{"compound": "an amorphous solid of 64.0% SiO2, 36.0% Li2O by moles", "method": "r2SCAN+rVV10", "remark": "a learned potential made the glass", "ε∞": 2.39, "static dielectric constant": 6.38}
{"compound": "a-ZTO (Sn:Zn = 74:26)", "method": "r2SCAN+rVV10", "remark": "a learned potential made the glass", "ε∞": 4.33, "static dielectric constant": 15.4}
{"compound": "a-Zr-Hf-La-O (cation ratio Zr:Hf:La = 36:35:29)", "method": "r2SCAN+rVV10", "remark": "a learned potential made the glass", "ε∞": 4.36, "static dielectric constant": 23.4}
{"compound": "a-Hf27.7La9.1Al2.8O34.4N26", "method": "r2SCAN+rVV10", "remark": "a learned potential made the glass", "ε∞": 5.44, "static dielectric constant": 24.8}
{"compound": "a-Si-B-Al-O (cation ratio Si:B:Al = 37:33:30)", "method": "r2SCAN+rVV10", "remark": "a learned potential made the glass", "ε∞": 2.29, "static dielectric constant": 4.75}
{"compound": "a-Zr-La-O (cation ratio Zr:La = 58:42)", "method": "r2SCAN+rVV10", "remark": "a learned potential made the glass", "ε∞": 4.46, "static dielectric constant": 25.0}
{"compound": "amorphous Si66Al34 oxynitride with 65% N", "method": "r2SCAN+rVV10", "remark": "a learned potential made the glass", "ε∞": 3.62, "static dielectric constant": 8.52}
{"compound": "a-La-Al-Zr-O (cation ratio La:Al:Zr = 74:20:6)", "method": "r2SCAN+rVV10", "remark": "a learned potential made the glass", "ε∞": 4.07, "static dielectric constant": 24.6}
{"compound": "amorphous Al76Si24 oxynitride with 37% N", "method": "r2SCAN+rVV10", "remark": "a learned potential made the glass", "ε∞": 3.27, "static dielectric constant": 8.40}
{"compound": "a-Al15.7Si12.5Hf8.5Zr3.6O33.4N26.3", "method": "r2SCAN+rVV10", "remark": "a learned potential made the glass", "ε∞": 4.08, "static dielectric constant": 12.0}
{"compound": "a-Zn-In-Zr-O (cation ratio Zn:In:Zr = 46:31:23)", "method": "r2SCAN+rVV10", "remark": "a learned potential made the glass", "ε∞": 4.43, "static dielectric constant": 18.2}
{"compound": "amorphous Al86Mg14 oxide", "method": "r2SCAN+rVV10", "remark": "a learned potential made the glass", "ε∞": 2.83, "static dielectric constant": 8.71}
{"compound": "amorphous Ge15S85", "method": "r2SCAN+rVV10", "remark": "a learned potential made the glass", "ε∞": 4.46, "static dielectric constant": 5.30}
{"compound": "amorphous Si52H48 at 2.115 g/cm³", "method": "r2SCAN+rVV10", "remark": "a learned potential made the glass", "ε∞": 10.6, "static dielectric constant": 13.1}
{"compound": "a-Zr-Sc-Al-Nb-O (cation ratio Zr:Sc:Al:Nb = 66:22:6:6)", "method": "r2SCAN+rVV10", "remark": "a learned potential made the glass", "ε∞": 4.57, "static dielectric constant": 22.4}
{"compound": "a-Si-B-Na-O (cation ratio Si:B:Na = 51:27:22)", "method": "r2SCAN+rVV10", "remark": "a learned potential made the glass", "ε∞": 2.20, "static dielectric constant": 5.02}
{"compound": "a-Si33.8Al6.4O24.5N35.2", "method": "r2SCAN+rVV10", "remark": "a learned potential made the glass", "ε∞": 3.38, "static dielectric constant": 7.29}
{"compound": "a-Na4.7O63.9K5.3Ba3.1Al1.7P21.3", "method": "r2SCAN+rVV10", "remark": "a learned potential made the glass", "ε∞": 2.34, "static dielectric constant": 6.57}
{"compound": "a-Al-B-Na-Si-O (cation ratio Al:B:Na:Si = 53:26:12:9)", "method": "r2SCAN+rVV10", "remark": "a learned potential made the glass", "ε∞": 2.46, "static dielectric constant": 6.39}
{"compound": "a-Al-Si-Ba-O (cation ratio Al:Si:Ba = 72:22:6)", "method": "r2SCAN+rVV10", "remark": "a learned potential made the glass", "ε∞": 2.67, "static dielectric constant": 7.81}
{"compound": "amorphous Si58Al24Sr11B7 oxide", "method": "r2SCAN+rVV10", "remark": "a learned potential made the glass", "ε∞": 2.34, "static dielectric constant": 5.99}
{"compound": "a-Ta-Si-O (cation ratio Ta:Si = 55:45)", "method": "r2SCAN+rVV10", "remark": "a learned potential made the glass", "ε∞": 3.20, "static dielectric constant": 10.0}
{"compound": "a-Zr-Sr-O (cation ratio Zr:Sr = 81:19)", "method": "r2SCAN+rVV10", "remark": "a learned potential made the glass", "ε∞": 4.29, "static dielectric constant": 21.4}
{"compound": "a-Zn-Al-O (cation ratio Zn:Al = 60:40)", "method": "r2SCAN+rVV10", "remark": "a learned potential made the glass", "ε∞": 3.38, "static dielectric constant": 10.5}